[LDA on r²SCAN+rVV10 geometries] tetragonal P4mm BaTiO3(001) ferroelectric capacitor with Ag(001) electrodes under short-circuit boundary conditions, 17 cation planes thick, ending in TiO2, fcc Ag strained to fit the film, abrupt single-domain model (remark: not checked against measurements; sensitive to the k-mesh; sensitive to spin; carriers spilled into the film in r2SCAN+rVV10, so barriers and fields reflect a pinned band edge, not the interface): through-thickness electric field in the film (positive along P, negative against it) = -0.2 MV/cm
[RPBE on r²SCAN+rVV10 geometries] tetragonal P4mm PbTiO3(001) slab between two Ir-terminated IrAl(001) contacts held at the same potential, ferroelectric thickness 17 cation layers, PbO terminal planes, CsCl-structure IrAl contacts strained to match the film, ideally abrupt interfaces, one domain (remark: not checked against measurements; the electrode is strained by up to 8.3%; sensitive to the k-mesh): through-thickness electric field in the film (positive along P, negative against it) = -0.1 MV/cm
[LDA on r²SCAN+rVV10 geometries] shorted ZrO2 FeCAP (Pca21 phase, (001) orientation) with IrAl(110) on both sides, monodomain ferroelectric 8 cation layers thick, CsCl-phase IrAl strained to be commensurate with it, sharp interfaces, zero of polarization at cubic fluorite (remark: not checked against measurements; sensitive to the k-mesh): through-thickness electric field in the film (positive along P, negative against it) = 0.6 MV/cm
[TASK on r²SCAN+rVV10 geometries] tetragonal P4mm PbTiO3(001) ferroelectric capacitor with Pt(001) electrodes under short-circuit boundary conditions, 17 cation planes thick, ending in TiO2, fcc Pt strained to fit the film, abrupt single-domain model, with Hf in place of all the outermost cations at its top interface, polarized toward the top interface (remark: not checked against measurements): through-thickness electric field in the film (positive along P, negative against it) = 1.7 MV/cm
[LDA on r²SCAN+rVV10 geometries] wurtzite Ga0.67Sc0.33N(0001) film sandwiched between two Al(111) electrodes under short-circuit boundary conditions, 8 cation planes thick, ordered alloy with zigzag chains of the rarer cation, fcc Al strained to fit the film, single domain (remark: not checked against measurements; an electrode reconstructed; an interface reacted): through-thickness electric field in the film (positive along P, negative against it) = 1.1 MV/cm
[LDA on r²SCAN+rVV10 geometries] a shorted capacitor of polar (Pca21) Hf0.5Zr0.5O2 (001) between Mo(110) electrodes, 8 cation planes thick, ordered alloy, bcc Mo strained to fit the film, abrupt single-domain model, polarization counted from cubic fluorite, with Ta in place of all the outermost cations and 1/2 O added for each outermost cation at its top interface, polarized away from the top interface (remark: not checked against measurements): through-thickness electric field in the film (positive along P, negative against it) = -3.0 MV/cm
[TASK on r²SCAN+rVV10 geometries] shorted Al0.67Sc0.33N thin-film capacitor (wurtzite structure, (0001) orientation) with TiB2(0001) electrodes terminated by titanium, 8-cation-plane alloy film, zigzag-chain minority-cation order, AlB2-type TiB2 strained to match, abrupt contacts, single-domain state (remark: not checked against measurements; the electrode is strained by up to 6.8%; sensitive to spin): through-thickness electric field in the film (positive along P, negative against it) = 7.8 MV/cm
[RPBE on r²SCAN+rVV10 geometries] shorted BaTiO3 FeCAP (P4mm phase, (001) orientation) with SrO-terminated SrRuO3(001) on both sides, 17 cation planes thick, ending in TiO2, cubic perovskite SrRuO3 strained to fit the film, abrupt single-domain model, with Zr in place of all the outermost cations at its top interface, polarized away from the top interface (remark: not checked against measurements; a band edge is near the Fermi level in r2SCAN+rVV10, so carriers may spill into the film): through-thickness electric field in the film (positive along P, negative against it) = -1.7 MV/cm
[TASK on r²SCAN+rVV10 geometries] W/o-Hf0.5Zr0.5O2/W stack in short circuit ((001)-oriented Pca2_1 film, (110)-oriented metal), 8 cation planes thick, ordered alloy, bcc W strained to fit the film, abrupt single-domain model, polarization counted from cubic fluorite, with 1/2 O removed and 1/2 N added for each outermost cation at its top interface, polarized toward the top interface (remark: not checked against measurements): through-thickness electric field in the film (positive along P, negative against it) = -1.7 MV/cm
[LDA on r²SCAN+rVV10 geometries] wurtzite Al0.67Sc0.33N(0001) film sandwiched between two Pt(111) electrodes under short-circuit boundary conditions, 8 cation planes thick, ordered alloy with zigzag chains of the rarer cation, fcc Pt strained to fit the film, abrupt single-domain model, with Al in place of all the outermost cations at its top interface, polarized away from the top interface (remark: not checked against measurements): through-thickness electric field in the film (positive along P, negative against it) = 1.1 MV/cm
[RPBE on r²SCAN+rVV10 geometries] a shorted capacitor of wurtzite ZnO (0001) between Au(111) electrodes, 8 cation planes thick, fcc Au strained to fit the film, abrupt single-domain model (remark: not checked against measurements; an electrode reconstructed; carriers spilled into the film in r2SCAN+rVV10, so barriers and fields reflect a pinned band edge, not the interface): through-thickness electric field in the film (positive along P, negative against it) = -2.7 MV/cm
[LDA on r²SCAN+rVV10 geometries] a shorted capacitor of polar (Pca21) HfO2 (001) between N-ended TaN(111) electrodes, 8 cation planes thick, rock-salt TaN strained to fit the film, abrupt single-domain model, polarization counted from cubic fluorite (remark: not checked against measurements; an electrode reconstructed): through-thickness electric field in the film (positive along P, negative against it) = 8.0 MV/cm